Computed values

[HSE06+D3] beta-BeI2: theoretical minimum direct band gap = 4.70 eV, theoretical Eg (with SOC) = 4.31 eV, mass per unit volume = 4.69 g/cm3, energy relative to the most stable decomposition products = -622 meV/atom; vs experiment: BeI2 (phase not stated): density 4.325 g/cm³
[r2SCAN+U] SrV2O5 (Pmmn): theoretical minimum direct band gap = 1.73 eV
[optB86b-vdW] Rb3O (P63/mcm): mass per unit volume = 2.29 g/cm3, energy relative to the most stable decomposition products = 8 meV/atom, total DOS at the Fermi energy = 0.44 per eV per atom
[DFT (r2SCAN)] Pd7Zn8 (Immm), spin-orbit: if heavy: line resistivity at 8 nm linewidth and 300 K (square cross-section, r2SCAN with any spin-orbit coupling correction) = 13.4 μΩ cm
[r2SCAN+rVV10] Ba6IrPtBi (P312): heat of formation = -0.51 eV per atom
[hybrid DFT (HSE06)] CsYTe2 (R-3m): theoretical E_gap = 2.03 eV
[optB86b-vdW] Rb5O (P4/mbm): cell volume per atom = 56.1 A^3/atom
[DFT (r2SCAN)] Ni2BeAl (Fm-3m): heat of formation = -0.51 eV per atom
[r2SCAN, Reuss's bound at 300 K] Gd3GaO6 (Cmc21): r2SCAN Reuss-averaged bulk modulus at 300 K = 138.3 GPa
[DFT-PBEsol] MnOs3B8 (P63/mmc): resistivity of a square wire of width 8 nm at 300 K = 12.7 μΩ cm
[r2SCAN+rVV10] As4Te3S3 (P1): heat of formation = -0.07 eV per atom
[r2SCAN, with independent particles] HgIn4As5 (I-4), gap: HSE06: thickness giving an optical density (OD) of 3 at a wavelength of 193 nm = 48 nm, Re(ñ) of the film at 193 nm = 1.33, film extinction coefficient at 193 nm = 2.28
[BEEF-vdW] Na3NdBi (P4/nmm): mass per unit volume = 3.50 g/cm3, total DOS at the Fermi energy = 0.52 per eV per atom
[r2SCAN, from the Fermi surface] Y3NiRh2 (P-3m1): mean intraband plasma frequency = 5.22 eV
[r2SCAN+rVV10] Rb2BrCl5 (Pmc21): incompressibility = 15 GPa
[phonons alone in r2SCAN, at 300 K] Sc2AlN (P63/mmc), spin-orbit: if heavy: phonon-limited electrical resistivity at 300 K (r2SCAN, including any spin-orbit correction) = 35.33 μΩ cm, electron λ_mfp (300 K, r2SCAN, any SOC correction applied) = 4.1 nm
[DFT (r2SCAN)] LiGe (P4/mmm): heat of formation = -0.26 eV per atom
[DFT (r2SCAN)] Cs4CaP (P4/nmm): heat of formation = -0.46 eV per atom
[r2SCAN+U] Ni4SiO7 (P63): heat of formation = -1.57 eV per atom
[DFT (r2SCAN)] Pb4Ta6O19 (I23): magnetic moment = 0.00 Bohr magnetons per atom
[hybrid DFT (HSE06)] Mn3GeO8 (Pm): magnetic moment = 0.25 Bohr magnetons per atom
[HSE06, on the structure from r2SCANh] Cu6Cr3RhMo4O24 (R-3): ε∞ (HSE06) = 7.46
[DFT (r2SCAN)] Tl2MgNiGaAl9F36 (P-1): modulus of rigidity = 55 GPa, elastic modulus (E) = 124 GPa
[r2SCAN+rVV10] PbSi2O6 (P42/mnm): magnetic moment = 0.00 Bohr magnetons per atom